a two-atom system of uncharged He and Au in free space (lowest electronic state found, head-on collision, by centre-of-mass energy) was studied in scalar-relativistic CCSD(T) (remark: not checked against measurements), where its distance of closest approach (at 1000 eV) equals 0.3052 Å and its distance of closest approach (at 3000 eV) equals 0.1863 Å.
Within harmonic transition-state theory on r2SCAN+rVV10//rev-vdW-DF2, the Ir(211) surface reaction between an adsorbed hfac ligand and HCOOH* that produces H(hfac)* and HCOO* (Hhfac: hexafluoroacetylacetone (enol), hfac: hexafluoroacetylacetonate) (remark: the same calculation in rev-vdW-DF2 missed its lab check on barriers) is found to have a log10 of the forward rate constant in s⁻¹ (200 °C, per site at unit coverages) of 7.5, a log10 of the forward rate constant in s⁻¹ (300 °C, per site at unit coverages) of 8.3, a log10 of the forward rate constant in s⁻¹ (400 °C, per site at unit coverages) of 8.8 and a log10 of the backward rate constant in s⁻¹ (300 °C, per site at unit coverages) of 1.3.